Simulation summary

formula; symmetry; theory; result
TlLaO2; No. 166; r2SCAN+rVV10; "mass density 8.21 g cm⁻³; energy above the convex hull of competing phases 116 meV atom⁻¹; cohesion energy 5.55 eV atom⁻¹"
LiBTe2; No. 122; r2SCAN+rVV10; magnetic moment 0.00 Bohr magnetons per atom
RbAuTe; Cmcm; r2SCAN+rVV10; calculated smallest direct gap 2.28 eV
NaPbSCl; P4/mmm; r2SCAN, of the electrons alone, at long wavelengths; "refractive index 2.779; linear birefringence 0.905"